DFT results

compound; symmetry; case; functional; result
ZrNbN2; P4/mmm; -; DFT-HSE06; lowest optical phonon frequency at Γ (imaginary shown as negative) 138.2 cm^-1
orthorhombic TaB (tantalum monoboride); Cmcm; [100], [010] shear strain component = +1.5%; DFT-r2SCAN; lowest optical phonon frequency at Γ (imaginary shown as negative) 169.5 cm^-1
Cu2C; Fm-3m; -; PET-OMat-S (machine-learned potential); lowest optical phonon frequency at Γ (imaginary shown as negative) 207.6 cm^-1
rhombohedral Al5N2P2Sb; R3m; -; DFT-PBEsol; lowest optical phonon frequency at Γ (imaginary shown as negative) 40.77 cm^-1
orthorhombic Mo2TiSi3; Amm2; +1.5% [010] uniaxial strain, lateral dimensions fixed; MACE-MPA-0 (machine-learned potential); lowest optical phonon frequency at Γ (imaginary shown as negative) 103.9 cm^-1
D019 MoIr3; -; +1.5% (0001) biaxial strain; DFT-PBEsol; lowest optical phonon frequency at Γ (imaginary shown as negative) 97.10 cm^-1
Rh2Ni2Mg3In; Fmmm; +1.5% biaxial strain in the (100) plane; PET-MAD-S 1.6 (machine-learned potential); lowest optical phonon frequency at Γ (imaginary shown as negative) 54.20 cm^-1
monoclinic K2CaCl4; C2/m; -; DFT-r2SCAN; "lowest optical phonon frequency at Γ (imaginary shown as negative) 70.47 cm^-1; one-third of the trace of the high-frequency dielectric tensor 2.468; directionally averaged long-wavelength refractive index 1.571"
tetragonal AgCuGa2Se4; I-4; at 6 gigapascals; DFT (LDA); lowest optical phonon frequency at Γ (imaginary shown as negative) 29.28 cm^-1
MnFe2; Cmcm; +2.4% biaxial strain in the (100) plane, other dimensions held; PET-OMat-S (machine-learned potential); lowest optical phonon frequency at Γ (imaginary shown as negative) 125.9 cm^-1
cubic Y3AlN; Pm-3m; -; DFT (LDA); lowest optical phonon frequency at Γ (imaginary shown as negative) 140.4 cm^-1
Cd2Sn3O8; C2/m; at 4.5 GPa; DFT-r2SCAN; "lowest optical phonon frequency at Γ (imaginary shown as negative) 102.1 cm^-1; one-third of the trace of the high-frequency dielectric tensor 3.946; directionally averaged long-wavelength refractive index 1.987"